crystal  space group  case  functional  result
Sc2AsTe  P63/mmc  -1% biaxial strain in the (0001) plane  PET-OMat-S (machine-learned potential)  E(ε) − E(0) 1.666 meV per atom; mean in-plane stress σ∥ (positive = tensile) -1.134 GPa
Mo2TiSi3  Amm2  -1.5% uniaxial strain along [010]  MACE-MPA-0 (machine-learned potential)  E(ε) − E(0) 3.998 meV per atom; tension-positive uniaxial stress -6.034 GPa